Calculated properties

At the DFT (r2SCAN) level, ZrBeHg in Cmcm shows a V_zz(Hg) of -24.2 ×10²¹ V/m², an asymmetry parameter of the electric field gradient at Hg of 0.14, a Hg quadrupolar coupling constant C_Q (absolute value) of 226 MHz and a highest NQR transition frequency for Hg of 114 MHz. According to DFT (r2SCAN), Ni4IrPd3 in No. 139 has a V_zz(Ir) of 5.01 ×10²¹ V/m² and an asymmetry parameter of the electric field gradient at Ir of 0.00. According to r²SCAN+rVV10, Tl5AuCl4 in No. 87 has a V_zz(Au) of -2.09 ×10²¹ V/m², an asymmetry parameter of the electric field gradient at Au of 0.00, an Au quadrupolar coupling constant C_Q (absolute value) of 27.6 MHz and a highest NQR transition frequency for Au of 13.8 MHz. At the DFT (r2SCAN) level, Y2Ni15Ir2 in R-3m shows a V_zz(Ir) of 7.00 ×10²¹ V/m², an asymmetry parameter of the electric field gradient at Ir of 0.00, an Ir quadrupolar coupling constant C_Q (absolute value) of 138 MHz and a highest NQR transition frequency for Ir of 69.1 MHz.